First-principles data

At the rev-vdW-DF2 level, the reaction Ru(CH3)Cp(CO)2* → Ru(CH3)Cp(CO)* + CO* on Ru(0001) precovered with 6.3 CH3 per nm² (1.59 nm² cell) (remark: the layer rearranges into a higher form than its reference, and a lower one may exist; the search may have missed a lower arrangement of the layer) shows a Ru-C bond length in the transition state (breaking bond) of 2.67 angstrom, a magnitude of the imaginary vibrational wavenumber at the saddle point, slab kept rigid of 135 1/cm, a Bader charge on the adsorbate in the transition state (net) of -0.75 e and a zero-point energy correction to the forward activation energy of 0.00 eV.